Computed values

Task: estimate the r2SCAN meta-GGA result for the Mn-N pair (Mn on Cu's site and interstitial N) in Cu in Fm-3m (108-site supercell, 3.09 Å apart, sharing 3 host neighbours, N beside 6 Cu).
Answer: excess relaxation volume of the pair over the two separated defects combined -0.2 Å^3, maximum host-atom displacement 0.15 angstrom, QTAIM atomic charge q(Mn) 0.74 e, d_min(Mn-Cu) 2.54 angstrom, displacement of Mn from the ideal lattice site 0.03 angstrom and QTAIM atomic charge q(N) -1.21 e

Task: estimate the r2SCAN meta-GGA result for the Si-H pair (Si on Al's site and interstitial H) in Al in Fm-3m (108-site supercell, 4.36 Å apart, sharing 1 host neighbour, H beside 4 Al).
Answer: excess relaxation volume of the pair over the two separated defects combined 0.0 Å^3, maximum host-atom displacement 0.16 angstrom, QTAIM atomic charge q(Si) -1.69 e, d_min(Si-Al) 2.72 angstrom, displacement of Si from the ideal lattice site 0.04 angstrom and QTAIM atomic charge q(H) -1.17 e